DFT results

InAl2NAs2 (space group Cm) by HSE06 -> cell volume per atom 19.3 A^3/atom
In4N2PSb (space group P3m1), -2% equibiaxial strain in (0001) by r2SCAN+D3(BJ)-ATM -> cell volume per atom 21.3 A^3/atom
F4PTl (space group C2) by r2SCAN -> cell volume per atom 18.1 A^3/atom
Al4HfTiO10 (space group Amm2) by r2SCAN -> cell volume per atom 10.6 A^3/atom
CdHg2ZnTe4 (space group P-4m2), +1% biaxial strain in the (110) plane by HSE06 -> cell volume per atom 33.9 A^3/atom
CsF5Pb2 (space group I4/mmm) by r2SCAN+rVV10+SOC -> cell volume per atom 18.5 A^3/atom
Be2SSe (space group P-4m2), +1% equibiaxial strain in (100) by PET-OMAD-S+D3(BJ) (machine-learned potential) -> cell volume per atom 15.3 A^3/atom
Sc6TaVO2 (space group Fm-3m) by HSE06 -> cell volume per atom 17.5 A^3/atom